1. Ga₃Ir₂La₂ in C2/m, monoclinic: r2SCAN formation energy from the elements -0.79 eV per atom
2. CuMo₃Na₄O₁₂ in P1̄, triclinic: r2SCAN+U formation energy from the elements -1.97 eV per atom
3. MgPdGa in Pnma: r2SCAN formation energy from the elements -0.59 eV per atom
4. Co₂NZr₆ in P2₁/c, monoclinic: r2SCAN formation energy from the elements -0.57 eV per atom
5. Ir₂Np in Fd3̄m, cubic: r2SCAN formation energy from the elements -0.72 eV per atom
6. Cs₂F₁₂Ga₃K in R3̄m, rhombohedral: r2SCAN formation energy from the elements -3.04 eV per atom
7. CoIr₃ in P6̄m2, hexagonal: r2SCAN formation energy from the elements 0.05 eV per atom
8. C8H7F3O6PbS in P-1: r2SCAN+rVV10 formation energy from the elements -0.78 eV per atom
9. Nb2SiC in P63/mmc: r2SCAN formation energy from the elements -0.61 eV per atom
10. C₁₃H₁₀BrNO in P2₁, monoclinic: r2SCAN+rVV10 formation energy from the elements -0.06 eV per atom
11. GaTaZr in Fmmm, orthorhombic: r2SCAN formation energy from the elements -0.43 eV per atom
12. KRbS₂SeSi in C2/m, monoclinic: r2SCAN+rVV10 formation energy from the elements -1.26 eV per atom
13. CaCuO₁₀Si₄ in P4/ncc, tetragonal: r2SCAN+U formation energy from the elements -2.90 eV per atom
14. BeCrKTe₃ in Cmcm, orthorhombic: r2SCAN+rVV10 formation energy from the elements -0.66 eV per atom
15. AgAuF₆H in P1, triclinic: r2SCAN formation energy from the elements -1.31 eV per atom
16. CoGe₂Mg₂ in C2/m, monoclinic: r2SCAN formation energy from the elements -0.18 eV per atom
17. Al₂InSb₃ in Cc, monoclinic: r2SCAN+rVV10 formation energy from the elements -0.23 eV per atom
18. CoFeGaMn in Pmmm, orthorhombic: r2SCAN formation energy from the elements -0.18 eV per atom
19. PRu₂Sn in Pmmn, orthorhombic: r2SCAN formation energy from the elements -0.45 eV per atom
20. AuCaZn₁₁ in C2/m, monoclinic: r2SCAN formation energy from the elements -0.18 eV per atom
21. PSScSe₃ in P1̄, triclinic: r2SCAN+rVV10 formation energy from the elements -0.91 eV per atom
22. Br₄CaLa in C2/c, monoclinic: r2SCAN+rVV10 formation energy from the elements -2.17 eV per atom
23. GdO₈P₂Tm in I4̄m2, tetragonal: r2SCAN formation energy from the elements -3.29 eV per atom
24. Ba₂F₂O in Ibam, orthorhombic: r2SCAN formation energy from the elements -3.52 eV per atom
25. FeH₆KNa₂ in P1̄, triclinic: r2SCAN formation energy from the elements -0.16 eV per atom
26. Al₃O₇P in R3m, rhombohedral: r2SCAN formation energy from the elements -3.05 eV per atom
27. Ag₂Br₇Fr₃ in I4/mmm, tetragonal: r2SCAN+rVV10 formation energy from the elements -1.22 eV per atom
28. KRhNp2S4 in Cmcm: r2SCAN formation energy from the elements -1.67 eV per atom
29. Ti5RhZn4 in P4/mmm: r2SCAN formation energy from the elements -0.34 eV per atom
30. AuCa₃Sn₃ in C2/m, monoclinic: r2SCAN formation energy from the elements -0.77 eV per atom
31. AgO₄Te in P1̄, triclinic: r2SCAN formation energy from the elements -0.65 eV per atom
32. Cl₆CoNaPu in P3̄1c, trigonal: r2SCAN+U formation energy from the elements -1.88 eV per atom